Simulation summary

* amorphous SiO2 with 4.1 OH per nm², reaction [C4H10O3P]* + Ru(dmbd)(CO)3 → [C4H10O3P]Ru(dmbd)(CO)2* + CO (Ru(dmbd)(CO)3 = tricarbonyl(2,3-dimethylbutadiene)ruthenium) at a full inhibitor layer of butylphosphonic acid (bound by BuPO3H2 + OH* → PC4H10O3* + H2O; 3.4 per nm²), 1.45 nm² cell, gas at 10 Pa: transition-state theory on HSE06-D3(BJ)//r²SCAN+rVV10 (remark: not checked against measurements; an unconfirmed saddle; one patch of a glass that a learned potential made; the slab has a lower form; with estimated vibrations) Arrhenius parameter Ea for the rate constant from the adsorbed state at 250 °C 1.55 eV, log10 of the first-order rate constant for reaction of the adsorbed species, in s⁻¹, at 250 °C -1.3, log10 of the reverse rate constant in s⁻¹ at 250 °C 10.0, log10 of the reactive sticking coefficient at 250 °C -14.6